Simulation summary

SevenNet-0 (machine-learned potential) run on CrNb₃C₄ in No. 221 finished: G_Hill = 129.7 GPa, Young's modulus E in the Hill approximation = 341.6 GPa, highest zone-center phonon frequency of the computed cell = 494.7 1/cm, excess enthalpy over a mechanical mixture of Fm3̄m NbC and Fm3̄m CrC = 101.1 meV per atom, ν_VRH = 0.317, longitudinal wave speed cL in a polycrystal = 8.220 km/s
PBEsol run on TiGe₂O₆ in No. 162 finished: total (electronic + ionic) dielectric constant = 36.6
PBEsol run on MoW₄Ta₂ in No. 166 (remark: without LO-TO splitting) finished: maximum zone-center phonon frequency (no LO-TO splitting) = 237 1/cm
r2SCAN-L run on AgSb2Sn in P4mm finished: average DOS within approximately ±0.2 eV of the Fermi level = 0.581 states/eV per atom, average Fermi velocity = 8.000 10⁵ m/s
LDA run on InRhIrTi in No. 119 finished: formation enthalpy = -0.66 eV per atom
PBEsol run on RuV₂Ti in No. 71 (remark: without LO-TO splitting) finished: maximum zone-center phonon frequency (no LO-TO splitting) = 312 1/cm
HSE06 run on CoRuYB₂ in No. 119 finished: average DOS within approximately ±0.4 eV of the Fermi level = 0.171 states/eV per atom, highest zone-center phonon frequency of the computed cell = 765.5 1/cm
optB88-vdW run on ScCu2Zn in Fm-3m finished: computed Eg = 0.00 eV
BLYP run on CdScNaCl₆ in No. 143 (remark: doubtful) finished: hole effective mass (harmonic mean over directions) = 2.213 m_e
PET-OMat-S (machine-learned potential) run on CuPdLa₂ in No. 123 finished: G_Hill = 12.20 GPa, Young's modulus E in the Hill approximation = 34.22 GPa, elastic tensor component C11 = 79.42 GPa, elastic tensor component C12 = 48.07 GPa, elastic tensor component C13 = 49.60 GPa, elastic tensor component C33 = 71.19 GPa
LDA run on In2AlGaS4 in Cm, +0.5% biaxial strain in the (010) plane finished: computed Eg = 1.07 eV
r2SCAN+rVV10 run on TiWSiGe in No. 25 (remark: doubtful: it includes the strain energy of another functional's geometry) finished: formation enthalpy = -0.19 eV per atom
r²SCAN run on AlInMgO₄ in No. 160 finished: me* = 0.33 m_e
r²SCAN run on Mo₄TiSc in No. 216, on the lattice of ScHfMo4 finished: computed Eg = 0.00 eV
PET-OMAD-S+D3(BJ) (machine-learned potential) run on TeS2 in C2, +3.6% biaxial strain in the (100) plane (remark: doubtful: it relaxed to a cell whose proportions differ from the given one's by over 8%) finished: energy relative to the unstrained structure = 11.10 meV per atom, average in-plane normal stress (+ tensile, − compressive) = 1.704 GPa
HISS run on Zr2W2C3 in R-3m finished: volume per atom = 12.4 Å³ per atom
SevenNet-0 (machine-learned potential) run on NbTa₃Rb₄O₁₂ in No. 229 (remark: without LO-TO splitting) finished: maximum zone-center phonon frequency (no LO-TO splitting) = 811 1/cm
r2SCAN+rVV10 run on Ga3AlPBi2As in Pmm2 (remark: doubtful: it includes the strain energy of another functional's geometry) finished: excess enthalpy over a mechanical mixture of Pmm2 Ga₃AlPAs₃ and Pmm2 Ga₃AlPBi₃ = 57.59 meV per atom
PET-OMAD-S (machine-learned potential) run on CuPd₂V in No. 123 finished: G_Hill = 76.47 GPa, Young's modulus E in the Hill approximation = 202.1 GPa, elastic tensor component C11 = 302.2 GPa, elastic tensor component C12 = 101.4 GPa, elastic tensor component C13 = 162.3 GPa, elastic tensor component C33 = 241.3 GPa
OFR2 run on RuNb₅ in No. 123 finished: average DOS within approximately ±0.2 eV of the Fermi level = 0.791 states/eV per atom
OFR2 run on GaInZn₂Ag₄ in No. 65 finished: volume per atom = 16.6 Å³ per atom
PBEsol run on chalcopyrite ZnSiSb₂ finished: volume per atom = 27.0 Å³ per atom
MACE-MPA-0 (machine-learned potential) run on GaRuMg in No. 47, +2.4% biaxial strain in the (100) plane, other dimensions held finished: wavenumber of the lowest-lying optical phonon at the Brillouin zone centre (negative if imaginary) = 130.4 1/cm
r²SCAN run on NbMoVS₆ in No. 8, +2% biaxial strain in the (001) plane finished: average DOS within approximately ±0.2 eV of the Fermi level = 0.420 states/eV per atom